Computed values

rev-vdW-DF2 predicts that the band of the O-H stretch of OH bonded to Si (the higher in wavenumber of 2 such; 2 modes per cell) at the reacting site after the step Hf-O-H* + HfCl4 → Hf-O-HfCl3* + HCl (earlier: HfCl4 binds at O-H and loses Cl as HCl, then H2O replaces the grafted group's Cl with OH, releasing HCl (three times)) on hydroxylated α-cristobalite SiO2(101) (single silanols, 4.9 OH/nm²) (1.6 nm² cell) (remark: not checked against measurements; the product may have lower forms) has a surface-normal component of the infrared intensity per cell of 14 km/mol.
r2SCAN+rVV10 predicts that the band of the antisymmetric N-H stretch of hydrogen-bonded NH2 bonded to Si (one mode per cell) at the reacting site before the step N-MoCl4* + NH3 → N-MoCl3(NH2)* + HCl (earlier: MoCl5 binds at N-H and loses Cl as HCl; one surface proton had also moved) on β-phase Si3N4 (0001) surface with areal densities of 6.0 NH2/nm² and 6.0 NH/nm² (1.5 nm² cell) (remark: not checked against measurements) has a surface-normal component of the infrared intensity per cell of 15 km/mol.
PBEsol gives the band of the torsion of OH bonded to Sn (3 modes per cell) on hydroxylated rutile SnO2(110), with 4.7 terminal OH and 4.7 bridging OH per nm² (1.3 nm² cell) (remark: not checked against measurements) a surface-normal component of the infrared intensity per cell of 57 km/mol.
r2SCAN+rVV10 gives the band of the N-C stretch of CH3 bonded to N (mixed with the skeletal bend at Hf bonded to three N and O; N-C stretch of CH2 bonded to C and N; the higher in wavenumber of 2 such; 3 modes per cell) at the reacting site after the step O-H* + Hf(NEtMe)4 → O-Hf(NEtMe)3* + HNEtMe on Ge(100)-(2×1), with one OH and one H on each dimer, and every OH on the same side of the row (1.3 nm² cell) (remark: not checked against measurements; this method's intensities are noisy on Si and Ge, and weak ones by twofold or more; the product may have lower forms) a surface-normal component of the infrared intensity per cell of 41 km/mol.
rev-vdW-DF2 gives the band of the wag of PH2 bonded to P (one mode per cell) at the reacting site after the step PH3(g) + H* → PH2* + H2(g) (at a surface P atom; with one H on each dimer) on H-covered In0.5Ga0.5P(001)-2×2 (1.3 nm² cell) (remark: not checked against measurements; the product may have lower forms) a surface-normal component of the infrared intensity per cell of 0.8 km/mol.
rev-vdW-DF2 predicts that the band of the symmetric Si-Cl stretch of Cl bonded to Si (mixed with the Si-Si stretch of SiH bonded to two Cl and Si; one mode per cell) at the reacting site after the step SiH2Cl2(g) → SiHCl2* + H* (at the two atoms of one dimer (bare Si and bare Si)) on clean Si0.5Ge0.5(001)-2×1 (2.5 nm² cell) (remark: not checked against measurements; the product may have lower forms) has a surface-normal component of the infrared intensity per cell of 18 km/mol.
rev-vdW-DF2 predicts that the band of the wag of PH2 bonded to Si (one mode per cell) at the reacting site after the step PH3(g) → PH2* + H* (at two neighbouring top atoms (bare Si and bare Si)) on otherwise H-saturated Si(111) surface (1.2 nm² cell) (remark: not checked against measurements; the product may have lower forms) has a surface-normal component of the infrared intensity per cell of 0.4 km/mol.
r2SCAN+rVV10 predicts that the band of the rock of CH3 bonded to N (mixed with the antisymmetric N-C stretch of CH3 bonded to N; the 2nd highest in wavenumber of 4 such; 13 modes per cell) at the reacting site after the step Hf(NMe2)4 → Hf(NMe2)3* + NMe2* on Ru(0001) with no preadsorbed species (1.0 nm² cell) (remark: not checked against measurements; the product may have lower forms) has a surface-normal component of the infrared intensity per cell of 4.1 km/mol.
PBEsol predicts that the band of the O-H stretch of hydrogen-bonded OH bonded to Si (mixed with the N-H stretch of hydrogen-bonded NH bonded to two Si; the lower in wavenumber of 2 such; one mode per cell) on amorphous Si2N2O with 1.7 NH2, 3.4 OH and 3.4 NH per nm² (1.2 nm² cell) (remark: not checked against measurements; one small patch, and a learned potential made the glass; rough, from few k-points) has an IR intensity per cell summed over both in-plane directions of 1100 km/mol.
r2SCAN+rVV10 predicts that the band of the bend of OH bonded to three Al (the higher in wavenumber of 2 such; 7 modes per cell) on hydroxylated α-Al2O3(0001), with 5.1 terminal OH and 5.1 bridging OH per nm² (1.4 nm² cell) (remark: not checked against measurements) has a surface-normal component of the infrared intensity per cell of 210 km/mol.
PBEsol gives the band of the antisymmetric deformation of GeH3 bonded to Si (2 modes per cell) at the reacting site after the step GeH4(g) → GeH3* + H* (at the two atoms of one dimer (bare Si and bare Si)) on clean Si0.25Ge0.75(001)-2×1 (2.5 nm² cell) (remark: not checked against measurements; the product may have lower forms; rough, from few k-points) an IR intensity per cell summed over both in-plane directions of 100 km/mol.
PBEsol gives the band of the O-H stretch of OH bonded to three Zn (6 modes per cell) on ZnO(0001) (wurtzite, hydroxylated, bridging OH 5.6/nm²) (1.1 nm² cell) (remark: not checked against measurements; the slab has an unscreened polarization field) a surface-normal component of the infrared intensity per cell of 9.5 km/mol.
rev-vdW-DF2 gives the band of the symmetric C-H stretch of CH2 bonded to C and Zn (one mode per cell) at the reacting site after the step O-H* + ZnEt2 → O-ZnEt* + C2H6 on hydroxylated monoclinic HfO2(-111), with 2.3 terminal OH and 2.3 bridging OH per nm² (1.3 nm² cell) (remark: not checked against measurements; the product may have lower forms) a surface-normal component of the infrared intensity per cell of 6.4 km/mol.
rev-vdW-DF2 predicts that the band of the Ga-F stretch of F bonded to Ga (3 modes per cell) on GaN(0001), with three F for every four top Ga atoms (1.0 nm² cell) (remark: not checked against measurements; the slab has an unscreened polarization field) has a surface-normal component of the infrared intensity per cell of 76 km/mol.
rev-vdW-DF2 gives the band of the skeletal bend at Mo bonded to Cl and three O (mixed with the skeletal bend at In bonded to six O; 3 modes per cell) at the reacting site after the step O-H* + MoO2Cl2 → O-MoO2Cl* + HCl on hydroxylated bixbyite In2O3(111), with 3.4 bridging OH per nm² (1.8 nm² cell) (remark: not checked against measurements; the product may have lower forms) a surface-normal component of the infrared intensity per cell of 6.2 km/mol.
rev-vdW-DF2 predicts that the band of the symmetric Ti-O stretch of O bonded to three Ti (mixed with the motion of the slab's own bonds; the 3rd highest in wavenumber of 3 such; 2 modes per cell) on TiN(111), with a full layer of O in the places of the next N (0.9 nm² cell) (remark: not checked against measurements; an idealized termination; less sure, as it couples to atoms that were held) has a surface-normal component of the infrared intensity per cell of 0.0 km/mol.
PBEsol predicts that the band of the rock of NH2 bonded to Al (mixed with the wag of NH2 bonded to Al; bend of NH bonded to Al and Hf; the lower in wavenumber of 2 such; one mode per cell) at the reacting site after the step N-H* + Hf(NMe2)4 → N-Hf(NMe2)3* + HNMe2 on AlN(10-10) passivated with one NH2 group on every outermost Al and one H atom on every outermost N (0.9 nm² cell) (remark: not checked against measurements; the product may have lower forms; less sure, as it couples to atoms that were held; rough, from few k-points) has an IR intensity per cell summed over both in-plane directions of 73 km/mol.